First-principles data

We ran r2SCAN+rVV10 on IrIn16Sb16 (I-43m) (remark: the magnetic order is undecided) and found that its largest atomic moment is 0.66 μB, its magnetisation is 0.01 T and its size of the spin polarisation at Fermi level is 93 %.
When monoclinic Ti3Al7Ge2 (#12) is calculated with r²SCAN, the density is 4.26 g/cm³, the energy above competing phases is 7 meV/atom, the cohesive energy is 4.32 eV/atom and the states at Fermi level is 0.26 per eV per atom.
When a (110)-oriented surface of huttonite (ThSiO4) is calculated with r²SCAN, the ionization energy is 7.22 eV.
We ran r²SCAN on orthorhombic NaCu2Ta4O12 (#71) and found that its energy above competing phases is 36 meV/atom and its states at Fermi level is 0.26 per eV per atom.
We ran r²SCAN on monoclinic KCuU2V2O12 (#7) and found that its calculated least direct gap is 0.66 eV.
We ran r²SCAN on orthorhombic Fe3Ir5 (#65) and found that its volume is 13.6 Å³/atom.
We ran LDA on tetragonal LaCu4P2 (#136) and found that its net moment is 0.00 μB/atom.
We ran r²SCAN on Zr3Os3GeP2 (P-62m) and found that its shear modulus is 114 GPa and its Young's modulus is 294 GPa.
We ran r2SCAN+rVV10 on the (10-1) monoclinic InGaTe3 surface (#9) and found that its surface energy is 0.45 J/m2.
When the (10-14) rhombohedral LuHf2Re6 surface (#166) is calculated with r²SCAN, the surface energy is 2.95 J/m2.
When monoclinic Mg7Sc14Ti2Te28Se4 (#8) is calculated with r2SCAN+rVV10, the volume is 30.4 Å³/atom.
We ran r²SCAN on rhombohedral HfSnN2 (#160) and found that its density is 8.38 g/cm³, its energy above competing phases is 315 meV/atom and its cohesive energy is 5.58 eV/atom.